At the B3LYP-D4/C-PCM level, the second transition state in the aqueous cleavage of the Zn-O bond of Zn(OH)(H2O)2-OGa(OH)2(H2O) (a cluster model of an oxide of In, Ga, Zn or Sn, such as IGZO or ITO) by H2O2 (keeping its O-O bond) (3 further explicit waters, etchant at 1 mol/L, a path on which the metal first binds the new group; at this point: Zn-O breaks) shows a zinc–oxygen separation along the bond to the leaving group of 2.837 angstrom and an abs(ν_imag) of 65 cm-1.